Calculated properties

[AMSET without the carriers' screening of phonons (r²SCAN's bands fitted to HSE06's, with spin-orbit coupling)] Sr2BiI [Fd-3m], temperature: 900, bands: hse06, carriers: electrons, doping: 19: mobility of electrons at 900 K by AMSET = 11 cm²/(V s), mobility of electrons at 900 K by AMSET along the second-best axis = 11 cm²/(V s), share of polar phonons in the pure crystal's scattering of electrons at 900 K = 97 %, rate at which polar phonons scatter electrons in the pure crystal at 900 K = 362.7 per ps, mobility with 10¹⁹ electrons per cm³ at 900 K by AMSET = 10 cm²/(V s), conductivity with 10¹⁹ electrons per cm³ at 900 K by AMSET = 16 S/cm
[AMSET without the carriers' screening of phonons (r²SCAN's bands fitted to HSE06's, with spin-orbit coupling)] TlCuO [I4/m, tetragonal]: mobility of electrons at 900 K by AMSET = 20 cm²/(V s), peak power factor with electrons at 900 K by AMSET = 5.9 μW/(cm K²), Seebeck coefficient with 10¹⁹ electrons per cm³ at 900 K by AMSET = -319 μV/K, peak figure of merit with electrons at 900 K for an assumed lattice = 0.38, mobility of electrons at 900 K by AMSET along the second-best axis = 25 cm²/(V s), rate at which polar phonons scatter electrons in the pure crystal at 900 K = 249.1 per ps
[AMSET without the carriers' screening of phonons (r²SCAN's bands fitted to HSE06's, with spin-orbit coupling)] ordered PbTe0.5Se0.5 [R-3m, rhombohedral], temperature: 900, bands: hse06, carriers: electrons, doping: 19: mobility of electrons at 900 K by AMSET = 137 cm²/(V s), mobility of electrons at 900 K by AMSET along the second-best axis = 134 cm²/(V s), share of polar phonons in the pure crystal's scattering of electrons at 900 K = 97 %, rate at which polar phonons scatter electrons in the pure crystal at 900 K = 115.1 per ps, mobility with 10¹⁹ electrons per cm³ at 900 K by AMSET = 127 cm²/(V s), conductivity with 10¹⁹ electrons per cm³ at 900 K by AMSET = 248 S/cm
[AMSET without the carriers' screening of phonons (r²SCAN's bands fitted to HSE06's, with spin-orbit coupling)] Ca2BiVO6 [Cmc2_1, orthorhombic]: mobility of electrons at 900 K by AMSET = 0.0 cm²/(V s), peak power factor with electrons at 900 K by AMSET = 0.8 μW/(cm K²), Seebeck coefficient with 10¹⁹ electrons per cm³ at 900 K by AMSET = -512 μV/K, peak figure of merit with electrons at 900 K for an assumed lattice = 0.07, mobility of electrons at 900 K by AMSET along the second-best axis = 1 cm²/(V s), rate at which polar phonons scatter electrons in the pure crystal at 900 K = 854.6 per ps
[AMSET without the carriers' screening of phonons (r²SCAN's bands fitted to HSE06's, with spin-orbit coupling)] half-Heusler ZrPdPb [F-43m], temperature: 900, bands: hse06, carriers: electrons, doping: 19: mobility of electrons at 900 K by AMSET = 74 cm²/(V s), mobility of electrons at 900 K by AMSET along the second-best axis = 74 cm²/(V s), share of polar phonons in the pure crystal's scattering of electrons at 900 K = 96 %, rate at which polar phonons scatter electrons in the pure crystal at 900 K = 40.1 per ps, mobility with 10¹⁹ electrons per cm³ at 900 K by AMSET = 68 cm²/(V s), conductivity with 10¹⁹ electrons per cm³ at 900 K by AMSET = 210 S/cm
[AMSET without the carriers' screening of phonons (r²SCAN's bands fitted to HSE06's, with spin-orbit coupling)] SrLa2C6 [P2_1, monoclinic]: mobility of electrons at 900 K by AMSET = 6 cm²/(V s), peak power factor with electrons at 900 K by AMSET = 8.8 μW/(cm K²), Seebeck coefficient with 10¹⁹ electrons per cm³ at 900 K by AMSET = -464 μV/K, peak figure of merit with electrons at 900 K for an assumed lattice = 0.57, mobility of electrons at 900 K by AMSET along the second-best axis = 6 cm²/(V s), rate at which polar phonons scatter electrons in the pure crystal at 900 K = 362.1 per ps
[AMSET without the carriers' screening of phonons (r²SCAN's bands fitted to HSE06's, with spin-orbit coupling)] Tl2Ni2O7 [Imma]: mobility of electrons at 900 K by AMSET = 1 cm²/(V s), peak power factor with electrons at 900 K by AMSET = 4.4 μW/(cm K²), Seebeck coefficient with 10¹⁹ electrons per cm³ at 900 K by AMSET = -644 μV/K, peak figure of merit with electrons at 900 K for an assumed lattice = 0.37, mobility of electrons at 900 K by AMSET along the second-best axis = 0.0 cm²/(V s), rate at which polar phonons scatter electrons in the pure crystal at 900 K = 677.4 per ps
[AMSET without the carriers' screening of phonons (r²SCAN's bands fitted to HSE06's, with spin-orbit coupling)] Sr4Cu2O7 [P21/c]: mobility of electrons at 900 K by AMSET = 0.0 cm²/(V s), peak power factor with electrons at 900 K by AMSET = 0.6 μW/(cm K²), Seebeck coefficient with 10¹⁹ electrons per cm³ at 900 K by AMSET = -552 μV/K, peak figure of merit with electrons at 900 K for an assumed lattice = 0.05, mobility of electrons at 900 K by AMSET along the second-best axis = 0.0 cm²/(V s), rate at which polar phonons scatter electrons in the pure crystal at 900 K = 860.9 per ps
[AMSET without the carriers' screening of phonons (r²SCAN's bands fitted to HSE06's, with spin-orbit coupling)] PbSn3Se4 [P2_1/m, monoclinic], temperature: 900, bands: hse06, carriers: electrons, doping: 19: mobility of electrons at 900 K by AMSET = 34 cm²/(V s), mobility of electrons at 900 K by AMSET along the second-best axis = 26 cm²/(V s), share of polar phonons in the pure crystal's scattering of electrons at 900 K = 90 %, rate at which polar phonons scatter electrons in the pure crystal at 900 K = 145.9 per ps, mobility with 10¹⁹ electrons per cm³ at 900 K by AMSET = 33 cm²/(V s), conductivity with 10¹⁹ electrons per cm³ at 900 K by AMSET = 53 S/cm
[AMSET without the carriers' screening of phonons (r²SCAN's bands fitted to HSE06's, with spin-orbit coupling)] delafossite copper indium oxide [R-3m, rhombohedral]: mobility of electrons at 900 K by AMSET = 16 cm²/(V s), peak power factor with electrons at 900 K by AMSET = 5.2 μW/(cm K²), Seebeck coefficient with 10¹⁹ electrons per cm³ at 900 K by AMSET = -333 μV/K, peak figure of merit with electrons at 900 K for an assumed lattice = 0.34, mobility of electrons at 900 K by AMSET along the second-best axis = 17 cm²/(V s), rate at which polar phonons scatter electrons in the pure crystal at 900 K = 219.0 per ps
[AMSET without the carriers' screening of phonons (r²SCAN's bands fitted to HSE06's, with spin-orbit coupling)] LuAu3O6 [C2/m, monoclinic], temperature: 900, bands: hse06, carriers: electrons, doping: 19: mobility of electrons at 900 K by AMSET = 1 cm²/(V s), mobility of electrons at 900 K by AMSET along the second-best axis = 1 cm²/(V s), share of polar phonons in the pure crystal's scattering of electrons at 900 K = 92 %, rate at which polar phonons scatter electrons in the pure crystal at 900 K = 828.3 per ps, mobility with 10¹⁹ electrons per cm³ at 900 K by AMSET = 1 cm²/(V s), conductivity with 10¹⁹ electrons per cm³ at 900 K by AMSET = 2 S/cm
[AMSET without the carriers' screening of phonons (r²SCAN's bands fitted to HSE06's, with spin-orbit coupling)] B1 strontium telluride: mobility of electrons at 900 K by AMSET = 12 cm²/(V s), peak power factor with electrons at 900 K by AMSET = 13.3 μW/(cm K²), Seebeck coefficient with 10¹⁹ electrons per cm³ at 900 K by AMSET = -430 μV/K, peak figure of merit with electrons at 900 K for an assumed lattice = 0.71, mobility of electrons at 900 K by AMSET along the second-best axis = 12 cm²/(V s), rate at which polar phonons scatter electrons in the pure crystal at 900 K = 374.3 per ps
[AMSET without the carriers' screening of phonons (r²SCAN's bands fitted to HSE06's, with spin-orbit coupling)] pyrite-type zinc diselenide, temperature: 900, bands: hse06, carriers: electrons, doping: 19: mobility of electrons at 900 K by AMSET = 10 cm²/(V s), mobility of electrons at 900 K by AMSET along the second-best axis = 10 cm²/(V s), share of polar phonons in the pure crystal's scattering of electrons at 900 K = 93 %, rate at which polar phonons scatter electrons in the pure crystal at 900 K = 259.3 per ps, mobility with 10¹⁹ electrons per cm³ at 900 K by AMSET = 10 cm²/(V s), conductivity with 10¹⁹ electrons per cm³ at 900 K by AMSET = 16 S/cm
[AMSET without the carriers' screening of phonons (r²SCAN's bands fitted to HSE06's, with spin-orbit coupling)] Sr3SnI2 [C2/c]: mobility of electrons at 900 K by AMSET = 18 cm²/(V s), peak power factor with electrons at 900 K by AMSET = 15.5 μW/(cm K²), Seebeck coefficient with 10¹⁹ electrons per cm³ at 900 K by AMSET = -411 μV/K, peak figure of merit with electrons at 900 K for an assumed lattice = 0.86, mobility of electrons at 900 K by AMSET along the second-best axis = 18 cm²/(V s), rate at which polar phonons scatter electrons in the pure crystal at 900 K = 227.3 per ps
[AMSET without the carriers' screening of phonons (r²SCAN's bands fitted to HSE06's, with spin-orbit coupling)] vanadium(V) oxide (V2O5) [C2/m, monoclinic]: mobility of electrons at 900 K by AMSET = 1 cm²/(V s), peak power factor with electrons at 900 K by AMSET = 1.9 μW/(cm K²), Seebeck coefficient with 10¹⁹ electrons per cm³ at 900 K by AMSET = -540 μV/K, peak figure of merit with electrons at 900 K for an assumed lattice = 0.16, mobility of electrons at 900 K by AMSET along the second-best axis = 0.0 cm²/(V s), rate at which polar phonons scatter electrons in the pure crystal at 900 K = 577.5 per ps
[AMSET without the carriers' screening of phonons (r²SCAN's bands fitted to HSE06's, with spin-orbit coupling)] zincospiroffite (Zn2Te3O8), temperature: 900, bands: hse06, carriers: electrons, doping: 19: mobility of electrons at 900 K by AMSET = 1 cm²/(V s), mobility of electrons at 900 K by AMSET along the second-best axis = 0.0 cm²/(V s), share of polar phonons in the pure crystal's scattering of electrons at 900 K = 97 %, rate at which polar phonons scatter electrons in the pure crystal at 900 K = 1122.0 per ps, mobility with 10¹⁹ electrons per cm³ at 900 K by AMSET = 1 cm²/(V s), conductivity with 10¹⁹ electrons per cm³ at 900 K by AMSET = 1 S/cm